DFT (r2SCAN) predicts that interstitial H in a non-crystalline In-Ga-Zn mixed oxide (In:Ga:Zn = 2:3:1 by moles of metal) (Δμ = 0 relative to ½H2, E_F = CBM, sample 1 with 174 atoms) (remark: a learned potential made the glass; the activation energy is too high, to judge by measurements) has a ΔE_f(min) + ΔE_m(long-range) for charge state +1 of 0.25 eV.